Calculated properties

* a-InGaZnO4, O atom (bonded to 1 In, 1 Ga and 1 Zn at 1.84 to 2.15 Å), defect-free, quenched sample 1: HSE06 on r²SCAN geometries (remark: such values missed their lab check; a learned potential made the glass) NQCC C_Q for ¹⁷O 5.08 MHz